At the TASK level, interstitial O atom in the vicinity of the a-HfO2/a-InGa3Zn2O8 interface (located 1.1 Å inside the amorphous InGa3Zn2O8 layer from interface 1, coordinated by 1 Hf + 1 O at charge +2 and by 1 Ga + 1 Hf + 1 In at charge -2) (remark: one site in one model; the glass itself may hold the carrier; includes a wider rearrangement of the stack; not converged with the cell's size; the same calculation in HSE06 missed its lab check) shows a 0/-2 trap level above the valence band edge of amorphous InGa3Zn2O8 of 0.65 eV.
According to DFT-r2SCAN, interstitial O atom in the vicinity of the a-Al2O3/a-InGa3Zn2O8 interface (in a-Al2O3 0.2 Å from interface 1, nearest neighbours 1 Ga + 1 O when q = +1, 2 Ga + 1 Zn when q = -2) (remark: one site in one model; a metastable level in HSE06; its depth differs with its charge; the same calculation in HSE06 missed its lab check) has a 0/-1 trap level above the valence band edge of amorphous InGa3Zn2O8 of 1.39 eV and a -1/-2 trap level above the valence band edge of amorphous InGa3Zn2O8 of 1.03 eV.